According to HSE, ScCu$_{2}$Au$_{2}$Sn (space group Imm2) has an enthalpy of formation of -0.30 eV atom⁻¹.

At the LAK level, FrCdICl$_{2}$ (space group P4/mmm) shows an enthalpy of formation of -1.64 eV atom⁻¹.

According to DFT-LDA, CsRbK$_{2}$Se$_{2}$ (space group P4mm) (remark: doubtful: it includes the strain energy of another functional's geometry) has an enthalpy of formation of -1.10 eV atom⁻¹.

According to MS2, La3Cd2Sn2 (space group Immm) (remark: doubtful: it includes the strain energy of another functional's geometry) has an enthalpy of formation of -0.64 eV atom⁻¹.

According to GGA-PBEsol, CoAlGe (space group P4/nmm) has an enthalpy of formation of -0.38 eV atom⁻¹.

At the HSE level, Cs2Sb2SeTe3 (space group P1) (remark: doubtful: it includes the strain energy of another functional's geometry) shows an enthalpy of formation of -0.64 eV atom⁻¹.

At the PET-OMat-S (machine-learned potential) level, Nb$_{3}$As (space group Pm$\bar{3}$n) shows an enthalpy of formation of -0.31 eV atom⁻¹.

According to r²SCAN, CoNi$_{2}$Si$_{6}$ (space group P$\bar{3}$m1) has an enthalpy of formation of -0.41 eV atom⁻¹.

At the GGA-PBEsol level, CuCNTe (space group P63mc) shows an enthalpy of formation of 0.42 eV atom⁻¹.

According to r²SCAN, Ga$_{5}$SbAs$_{4}$ (space group I$\bar{4}$) has an enthalpy of formation of -0.40 eV atom⁻¹.

At the GGA-PBEsol level, CaLa$_{2}$Li$_{3}$ (space group P4/mmm) shows an enthalpy of formation of 0.13 eV atom⁻¹.

According to r²SCAN, Hg$_{3}$Zn$_{3}$S$_{2}$Te$_{4}$ (space group P3m1) has an enthalpy of formation of -0.37 eV atom⁻¹.

At the PBEsol+D3(BJ) level, MgHgS$_{2}$ (space group R3m) shows an enthalpy of formation of -0.93 eV atom⁻¹.

At the PET-OMAD-S (machine-learned potential) level, PdAl2Se4 (space group P-42m) shows an enthalpy of formation of -0.53 eV atom⁻¹.

According to WC, BaMg$_{2}$PAs (space group P3m1) has an enthalpy of formation of -0.97 eV atom⁻¹.

At the rVV10 level, SnPb3F4Br4 (space group Cm) shows an enthalpy of formation of -1.81 eV atom⁻¹.

At the r²SCAN+SOC level, Sc$_{2}$SnSe$_{4}$ (space group C2/m) shows an enthalpy of formation of -1.49 eV atom⁻¹.

According to BEEF-vdW, LaPtGa$_{2}$Al (space group Imm2) has an enthalpy of formation of -0.83 eV atom⁻¹.

According to r²SCAN, Cs$_{4}$SiGeS$_{6}$ (space group Cm) has an enthalpy of formation of -1.26 eV atom⁻¹.

According to SOGGA, Mg$_{5}$ScPd$_{3}$Zn$_{3}$ (space group Imm2) has an enthalpy of formation of -0.41 eV atom⁻¹.

According to rMS-RPBEl, YZr$_{3}$ (space group Pmm2) has an enthalpy of formation of 0.07 eV atom⁻¹.

At the r²SCAN+SOC level, CaAg2As2 (space group I4/mmm) (remark: doubtful: it includes the strain energy of another functional's geometry) shows an enthalpy of formation of -0.46 eV atom⁻¹.

At the DFT-LDA level, Y$_{2}$CuAl (space group P4/mmm) shows an enthalpy of formation of -0.34 eV atom⁻¹.

At the HSE level, Gd$_{2}$Mn$_{2}$Si$_{5}$Ge (space group Amm2) (remark: doubtful) shows an enthalpy of formation of -0.17 eV atom⁻¹.

At the GGA-PBEsol level, IrCoSi$_{2}$ (space group P2$_{1}$) shows an enthalpy of formation of -0.67 eV atom⁻¹.

According to r²SCAN+rVV10, TiTe$_{2}$ (space group I4/mmm) has an enthalpy of formation of -0.34 eV atom⁻¹. Experimentally, TiTe2 (P-3m1) has a formation enthalpy of -50.9 kcal/mol.

At the optB88-vdW level, Co$_{4}$Si$_{3}$Ge$_{5}$ (space group P$\bar{4}$3m) (remark: doubtful: it includes the strain energy of another functional's geometry) shows an enthalpy of formation of -0.09 eV atom⁻¹.

According to r²SCAN, PdAuAg (space group I4mm) has an enthalpy of formation of -0.10 eV atom⁻¹.

At the TM level, Si7Ge9 (space group P3m1) (remark: doubtful: it includes the strain energy of another functional's geometry) shows an enthalpy of formation of 0.03 eV atom⁻¹.

According to r²SCAN, NiN (space group F-43m) (remark: doubtful) has an enthalpy of formation of 0.39 eV atom⁻¹.

According to vdW-DF, Hg$_{2}$Zn$_{2}$SeTe$_{3}$ (space group P$\bar{4}$m2) has an enthalpy of formation of -0.37 eV atom⁻¹.

According to HSE, SrAg2PbGe (space group Imm2) has an enthalpy of formation of -0.26 eV atom⁻¹.